antifluorite Rb₂O (space group Fm3̄m), point defect N_{O} by r2SCAN, against HSE06's band edges → E_C − E_D 1.77 eV, acceptor level position above E_v 2.55 eV, depth of the defect's deepest level from the nearer band edge 0.91 eV
AlNbO₃ (space group Cm), point defect Hᵢ by r2SCAN, against HSE06's band edges → E_C − E_D 0.97 eV, acceptor level position above E_v 1.35 eV, depth of the defect's deepest level from the nearer band edge 0.97 eV, E_f(H_i⁺, E_F = E_VBM) 0.89 eV
BeAl2SiN4 (space group I-4), interstitial Co by r2SCAN, against HSE06's band edges → E_C − E_D 1.20 eV, acceptor level position above E_v 3.98 eV, depth of the defect's deepest level from the nearer band edge 1.39 eV
AgInI₂ (space group I4/mcm), point defect Hᵢ by r2SCAN+rVV10, against HSE06's band edges → E_C − E_D 0.57 eV, acceptor level position above E_v 0.51 eV, depth of the defect's deepest level from the nearer band edge 0.51 eV
CdAl₄As₂Se₄ (space group C222), point defect Be_{Al} by r2SCAN+rVV10, against HSE06's band edges → E_C − E_D 2.33 eV, depth of the impurity acceptor level above the top of the valence band 0.48 eV, depth of the defect's deepest level from the nearer band edge 0.48 eV
LiBa₃BiTe₂ (space group Cmce), point defect Hᵢ by r2SCAN+rVV10, against HSE06's band edges → E_C − E_D 0.66 eV, acceptor level position above E_v 0.15 eV, depth of the defect's deepest level from the nearer band edge 0.15 eV, E_f(H_i⁺, E_F = E_VBM) 0.93 eV
Cd₂PI (space group Pna2₁), point defect Na_{Cd} by r2SCAN, against HSE06's band edges → E_C − E_D 1.21 eV, acceptor level position above E_v 0.92 eV, depth of the defect's deepest level from the nearer band edge 0.92 eV
Tl2Si2O5 (space group Fm-3m), N on O's site by r2SCAN, against HSE06's band edges → E_C − E_D 3.56 eV, acceptor level position above E_v 1.83 eV, depth of the deepest energy level introduced by nitrogen 1.83 eV